{"formula": "a-Si3N4 with 4.3 F/nm² and 4.3 NH/nm²", "case": "reaction Hf(OtBu)4 → Hf(OtBu)3* + OtBu* (opening one of the surface's Si-N bonds; Hf(OtBu)4 = tetrakis(tert-butoxo)hafnium), cell footprint 1.16 nm²", "xc": "optB88-vdW//r²SCAN+rVV10", "remark": "r2SCAN+rVV10 missed its lab check on barriers; a higher saddle may lie on the way; crowded by its periodic images; its edge-sharing tetrahedra may be unusually reactive; one patch of a glass that a learned potential made; the slab has a lower form", "transition-state energy relative to the adsorbed state [eV]": 0.54, "ETS − E(separated reactants) [eV]": -1.07}
{"formula": "methylated amorphous SiO2 (a model of SiOCH), with 2.8 Si-CH3 and 1.4 OH per nm², carrying the product of O-H* + Mo(MeCp)(CO)2(NO) → O-Mo(CO)2(NO)* + MeCpH", "case": "reaction Mo(CO)2(NO)* + H2 → MoH(CO)2(NO)* + H* (with that H on an atom that held the fragment), cell footprint 1.45 nm²", "xc": "optB88-vdW//r²SCAN+rVV10", "remark": "not checked against measurements; one patch of a glass that a learned potential made; the slab may have a lower form", "transition-state energy relative to the adsorbed state [eV]": 0.98, "ETS − E(separated reactants) [eV]": 0.97, "energy change of reaction from isolated reactants to adsorbed products [eV]": 0.81}
{"formula": "amorphous WO3 with 4.1 OH per nm² (a model of tungsten's native oxide), carrying the product of O-H* + RuCp2 → O-Ru(C5H5)* + CpH", "case": "reaction Ru(C5H5)* + H2 → RuH* + CpH, cell footprint 1.46 nm²", "xc": "optB88-vdW//r²SCAN+rVV10", "remark": "not checked against measurements; one patch of a glass that a learned potential made; the precursor's own reaction is doubtful", "transition-state energy relative to the adsorbed state [eV]": 1.11, "ETS − E(separated reactants) [eV]": 1.00, "energy change of reaction from isolated reactants to adsorbed products [eV]": 0.15, "reaction energy from the separated reactants to the separated products [eV]": 3.39, "ΔE_des (gaseous product) [eV]": 3.24}
{"formula": "pristine W(110)", "case": "reaction C8H20NSi* → CH2* + C7H18NSi* at a full inhibitor layer of (tert-butyl)(dimethylamino)dimethylsilane (bound by SiMe2(tBu)(NMe2) → SiC8H20N* + ½ H2; 2.0 per nm²), cell footprint 1.48 nm²", "xc": "rev-vdW-DF2//r²SCAN+rVV10", "remark": "r2SCAN+rVV10 missed its lab check on layers' densities and losses", "activation energy [eV]": 0.45}
{"formula": "bare TaN(100) (cubic, distorted)", "case": "reaction Ru(chd)(CO)3 → Ru(chd)(CO)2* + CO* (Ru(chd)(CO)3 = tricarbonyl(1,3-cyclohexadiene)ruthenium), cell footprint 1.54 nm²", "xc": "optB88-vdW//r²SCAN+rVV10", "remark": "r2SCAN+rVV10 missed its lab check on barriers; a structure isn't fully relaxed; its electronic state is in doubt; the ideal slab's distortion is peculiar to this cell; the saddle may be that of another motion", "transition-state energy relative to the adsorbed state [eV]": 0.67, "ETS − E(separated reactants) [eV]": -2.22}
{"formula": "wurtzite CoO(0001) with 5.7 bridging OH per nm² (a model of cobalt's native oxide), carrying the product of O-H* + RuCpEt(CO)2 → O-RuEt(CO)2* + CpH", "case": "reaction RuEt(CO)2* + H2 → RuH(CO)2* + C2H6, cell footprint 1.40 nm²", "xc": "HSE06-D3(BJ)//r²SCAN+rVV10", "remark": "not checked against measurements; a higher saddle may lie on the way", "transition-state energy relative to the adsorbed state [eV]": 0.51, "ETS − E(separated reactants) [eV]": 0.38}
{"formula": "TiN(111) with a full monolayer of O at the next-layer N lattice sites and 1/3 ML H bonded to O", "case": "reaction O-H* + Ru(dmbd)(CO)3 → O-Ru(CO)3(dmbd·H)* (Ru(dmbd)(CO)3 = tricarbonyl(2,3-dimethylbutadiene)ruthenium), cell footprint 0.93 nm²", "xc": "optB88-vdW//r²SCAN+rVV10", "remark": "r2SCAN+rVV10 missed its lab check on barriers; crowded by its periodic images", "transition-state energy relative to the adsorbed state [eV]": 1.54, "ETS − E(separated reactants) [eV]": 0.59}
{"formula": "bare Ge(100) slab with buckled Ge–Ge dimers in p(2×2) periodicity", "case": "reaction Si2H6 → SiH2(SiH3)* + H*, cell footprint 1.28 nm²", "xc": "optB88-vdW//r²SCAN+rVV10", "remark": "r2SCAN+rVV10 missed its lab check on barriers; a lower path may exist", "transition-state energy relative to the adsorbed state [eV]": 0.65, "ETS − E(separated reactants) [eV]": 0.09}
{"formula": "pristine Cu(111)", "case": "reaction Mn(EtCp)2 → C14H17Mn* + H* (by C-H scission; Mn(EtCp)2 = bis(ethylcyclopentadienyl)manganese), cell footprint 0.88 nm²", "xc": "r²SCAN+rVV10", "remark": "this method missed its lab check on barriers; crowded by its periodic images; includes a change of spin, on which the methods differ by about 1 eV", "transition-state energy relative to the adsorbed state [eV]": 0.91}
{"formula": "Si0.5Ge0.5(100) with OH on each dimer's Si and H on its Ge, on alternate sides of the row", "case": "reaction Ge-H* + MoOCl4 → Ge-MoOCl3* + HCl, cell footprint 1.22 nm²", "xc": "optB88-vdW//r²SCAN+rVV10", "remark": "r2SCAN+rVV10 missed its lab check on barriers; an electron probably moves on adsorption; one random arrangement of the alloy", "transition-state energy relative to the adsorbed state [eV]": 0.97}
{"formula": "disordered RuO2 layer on Ru(0001), with 3.8 OH per nm² (a model of ruthenium's native oxide)", "case": "reaction C6H6N* + H2 → aniline + H* at a full inhibitor layer of aniline (bound by aniline + OH* → C6H6N* + H2O; 3.8 per nm²), 1.57 nm² cell", "xc": "r²SCAN+rVV10", "remark": "this method missed its lab check on layers' densities and losses; its electronic state is in doubt; one patch of a glass that a learned potential made", "transition-state energy relative to the adsorbed state [eV]": 0.43, "ETS − E(separated reactants) [eV]": 0.38, "reaction energy from the separated reactants to the separated products [eV]": 0.75, "ΔE_des (gaseous product) [eV]": 2.01}
{"formula": "F-terminated amorphous HfO2 (6.7 F nm⁻²)", "case": "reaction F* + Hf(MeCp)2Me(OMe) → Me* + Hf(MeCp)2F(OMe) (Hf(MeCp)2Me(OMe) = methoxo(methyl)bis(methylcyclopentadienyl)hafnium), cell footprint 1.19 nm²", "xc": "HSE06-D3(BJ)//r²SCAN+rVV10", "remark": "r2SCAN+rVV10 missed its lab check on barriers; a lower path may exist; one patch of a glass that a learned potential made; the slab has a lower form", "transition-state energy relative to the adsorbed state [eV]": 1.81, "ETS − E(separated reactants) [eV]": -0.39}